DFT results

Mo2IrAg2Pt3 [Pmm2, orthorhombic]
functional: DFT (r2SCAN)
Debye temperature from elastic constants: 289.0 K

RuNi5Si6 [Pmm2, orthorhombic]
functional: DFT (r2SCAN)
Debye temperature from elastic constants: 549.7 K

TaRh [Pmma, orthorhombic]
functional: PET-OMAD-S (machine-learned potential)
Debye temperature from elastic constants: 301.1 K

Pb2BO3Br [P321, trigonal]
functional: AM05
Debye temperature from elastic constants: 172.5 K

VRuCo2 [P4/mmm, tetragonal]
functional: DFT-PBEsol
Debye temperature from elastic constants: 579.3 K

Ru6Al5Si [Cmmm, orthorhombic]
functional: DFT-PBEsol
Debye temperature from elastic constants: 539.2 K

KHI2 [R-3m, rhombohedral]
functional: AM05
Debye temperature from elastic constants: 66.42 K

SrZnC2O6 [R-3, rhombohedral]
functional: DFT-PBEsol
Debye temperature from elastic constants: 417.4 K